Computed values

Within DFT-r2SCAN, the point defect As$_{Ta}$ in M-type LuTaO$_4$ in No. 15 (substitution level 1/4) is found to have a length of lattice vector a of 7.122 Å, a cell length b of 10.87 Å, a unit-cell parameter c of 5.054 Å, an average of the 4 shortest interatomic distances from the doping site of 1.713 Å and a volume change per atom of -0.664 %.

Within DFT-HSE06, MgAl2O4 spinel in Fd-3m is found to have a length of lattice vector a of 8.077 Å. Experiment gives it a = 8.08 Å.

Within DFT-r2SCAN, the point defect Sc$_{Ba}$ in perovskite BaSnO$_3$ (doped with 14.3% scandium) is found to have a length of lattice vector a of 4.150 Å and a volume change per atom of 1.346 %.

The point defect Cd$_{Al}$ in hexagonal Nb$_4$AlC$_3$ in No. 194 (doped with 16.7% cadmium) was studied in DFT-r2SCAN, where its length of lattice vector a equals 3.143 Å, its unit-cell parameter c equals 24.42 Å, its average of the 12 shortest interatomic distances from the doping site equals 3.054 Å and its volume change per atom equals 0.658 %.

Within DFT-r2SCAN, tetragonal V$_5$Al$_4$ in No. 139 is found to have a length of lattice vector a of 8.673 Å, a unit-cell parameter c of 3.374 Å, a crystal density of 4.745 g/cm³, a mean nearest-neighbour distance of 2.594 Å and a smallest interatomic separation of 2.562 Å.

The point defect Ga$_{Co}$ in triclinic Co$_4$Pt$_5$Ni$_4$ in No. 2 (substitution level 1/8) was studied in DFT-PBEsol, where its length of lattice vector a equals 3.671 Å, its cell length b equals 6.916 Å, its unit-cell parameter c equals 6.893 Å, its average of the 12 shortest interatomic distances from the doping site equals 2.632 Å and its volume change per atom equals 0.849 %.

rhombohedral Rh$_3$Al$_4$ in No. 166 was studied in DFT-r2SCAN, where its length of lattice vector a equals 4.187 Å and its unit-cell parameter c equals 20.21 Å.

Within r2SCAN+rVV10, the point defect Cu$_{Sb}$ (site 1 of 2) in hexagonal GeSb$_4$Te$_7$ (doped with 8.33% copper) is found to have a length of lattice vector a of 4.225 Å, a unit-cell parameter c of 24.20 Å, an average of the 6 shortest interatomic distances from the doping site of 3.244 Å and a volume change per atom of -1.532 %.

tetragonal MgYSn$_2$ in No. 121 was studied in DFT-r2SCAN, where its length of lattice vector a equals 8.181 Å and its unit-cell parameter c equals 11.95 Å.

Within DFT-PBEsol, a thin (101)-oriented layer of WSi (ca. 11 Å thick) is found to have a length of lattice vector a of 3.156 Å, a cell length b of 6.414 Å, a mean nearest-neighbour distance of 2.539 Å and a thickness between the outermost atoms of 10.06 Å.

Within DFT-r2SCAN, tetragonal TiMnPd$_6$ in No. 123 is found to have a length of lattice vector a of 3.897 Å and a unit-cell parameter c of 7.835 Å.

Within DFT-r2SCAN, the point defect Se$_{O}$ in rhombohedral SrB$_2$MnO$_6$ in No. 148 (substitution level 1/24) is found to have a length of lattice vector a of 4.835 Å, a unit-cell parameter c of 16.72 Å, an average distance from the dopant atom to the nearest neighboring atom of 1.952 Å and a volume change per atom of 4.453 %.

tetragonal Ca$_2$ZnSn in No. 123 was studied in DFT-r2SCAN, where its length of lattice vector a equals 5.289 Å and its unit-cell parameter c equals 3.784 Å.

Within DFT-r2SCAN, the point defect Ag$_{Rh}$ (11-fold site) in hexagonal ScRh$_6$P$_4$ in No. 174 (substitution level 1/18) (remark: doubtful: the cells may differ in a second way, such as a distortion that only some of them made, so their differences needn't come from the stated change) is found to have a length of lattice vector a of 6.978 Å, a unit-cell parameter c of 3.702 Å, an average of the 11 shortest interatomic distances from the doping site of 2.725 Å and a volume change per atom of 1.212 %.

tetragonal BaCaAsF in No. 129 was studied in DFT-HSE06, where its length of lattice vector a equals 4.746 Å, its unit-cell parameter c equals 9.577 Å, its crystal density equals 4.178 g/cm³, its mean nearest-neighbour distance equals 2.804 Å and its smallest interatomic separation equals 2.688 Å.

Within DFT-r2SCAN, Pt4Ag in C2/m is found to have a length of lattice vector a of 9.364 Å, a cell length b of 2.769 Å, a unit-cell parameter c of 6.885 Å, a crystal density of 18.85 g/cm³, a mean nearest-neighbour distance of 2.765 Å and a β angle of the conventional unit cell of 118.8 °.

Within DFT-r2SCAN, the point defect Ga$_{In}$ in tetragonal AgInSe$_2$ (substitution level 1/10) is found to have a length of lattice vector a of 6.136 Å, a unit-cell parameter c of 11.79 Å, an average of the 4 shortest interatomic distances from the doping site of 2.432 Å and a volume change per atom of -1.202 %.

Within DFT-r2SCAN, a two-dimensional (2D) nanosheet of InSb$_5$Se$_4$Te$_5$ is found to have a length of lattice vector a of 4.148 Å, a cell length b of 11.13 Å and a thickness between the outermost atoms of 7.465 Å.

Within DFT-HSE06, Cl substituting for Br in cubic CsYbBr3 in Pm-3m (1 in 24) is found to have a length of lattice vector a of 5.778 Å, an average of the 2 shortest interatomic distances from the doping site of 2.778 Å and a volume change per atom of -0.548 %.

The point defect Zr$_{Hf}$ (next to 6 N) in trigonal Hf$_2$VCN$_2$ in No. 156 (substitution level 1/8) was studied in DFT-r2SCAN (remark: doubtful: the cells may differ in a second way, such as a distortion that only some of them made, so their differences needn't come from the stated change), where its length of lattice vector a equals 3.169 Å, its unit-cell parameter c equals 7.556 Å, its average of the 6 shortest interatomic distances from the doping site equals 2.243 Å and its volume change per atom equals 0.178 %.

Within DFT-r2SCAN, triclinic Ba$_5$SrZn$_6$Ga$_2$ in No. 1 (two solute atoms near each other) is found to have a length of lattice vector a of 6.170 Å, a cell length b of 9.499 Å, a unit-cell parameter c of 15.11 Å and a shortest Sr–Sr distance of 3.963 Å.

The point defect Zn$_{Sc}$ in scheelite-type ScVO$_4$ in No. 88 (substitution level 1/10) was studied in DFT-r2SCAN, where its length of lattice vector a equals 4.846 Å, its unit-cell parameter c equals 10.64 Å, its average of the 8 shortest interatomic distances from the doping site equals 2.255 Å and its volume change per atom equals -0.028 %.

The point defect Hf$_{Al}$ in ScAlO$_3$ perovskite (substitution level 1/8) was studied in DFT-HSE06, where its length of lattice vector a equals 5.315 Å, its cell length b equals 7.261 Å, its unit-cell parameter c equals 4.963 Å, its average of the 6 shortest interatomic distances from the doping site equals 2.066 Å and its volume change per atom equals 3.530 %.

Within DFT-HSE06, As substituting for P in Cd3PI3 in Pm (1 in 4) is found to have a length of lattice vector a of 7.451 Å, a cell length b of 4.501 Å, a unit-cell parameter c of 7.868 Å, an average of the 4 shortest interatomic distances from the doping site of 2.577 Å and a volume change per atom of 1.025 %.